Simulation summary

bare amorphous HfO2 surface, reaction O-[C3H9Si]* + Hf(NMe2)4 → O-Hf(NMe2)3* + [C3H9Si]NMe2 (Hf(NMe2)4 = tetrakis(dimethylamido)hafnium) at a full inhibitor layer of (dimethylamino)trimethylsilane (bound by SiMe3(NMe2) → SiC3H9* + C2H6N*; 0.8 per nm²), A = 1.19 nm², P = 10 Pa
functional: transition-state theory on optB88-vdW//r²SCAN+rVV10
remark: not checked against measurements; one patch of a glass that a learned potential made; with estimated vibrations
Arrhenius parameter Ea for the rate constant from the adsorbed state at 250 °C: 1.30 eV
log10 of the first-order rate constant for reaction of the adsorbed species, in s⁻¹, at 250 °C: 0.6
log10(k_rev/s⁻¹) at 250 °C: -1.1
lg of the reactive collision probability at the surface at 250 °C: -7.4